DFT results

Within r²SCAN, neutral antisite Ag on the Ni sublattice (Ag_Ni) in trigonal NiAgAl3 (P3m1) (45-atom cell) is found to have an average outward displacement of the defect's nearest neighbors of 0.086 Å and a maximum displacement of a host atom from its unrelaxed position of 0.128 Å. Neutral antisite Mn on the Fe sublattice (Mn_Fe) in tetragonal Sr2MnFeO6 (P4/mmm) (40-atom cell) was studied in r²SCAN, where its average outward displacement of the defect's nearest neighbors equals 0.003 Å and its maximum displacement of a host atom from its unrelaxed position equals 0.011 Å.